Calculations on MoN (I4/mmm) with DFT-LDA (remark: doubtful: it includes the strain energy of another functional's geometry) yield an energy relative to the NiAs type structure of 346.8 meV/atom.